formula	symmetry	system	functional	change in electron potential energy across the fault in the direction of the cation face [eV]
hexagonal boron nitride	No. 186	four-layer cubic inclusion on (0001), two-interface total	HSE06 on r²SCAN geometries	-0.175